| Formula | Case | Theory | Stiffened longitudinal acoustic velocity along c [km s⁻¹] |
|---|---|---|---|
| wz-Al₀.₇₅Sc₀.₂₅N with a cation-site Gd concentration of 2.08% | σ = 0, single SQS configuration, Al₃₅Sc₁₂GdN₄₈ | r2SCAN+rVV10 | 9.12 |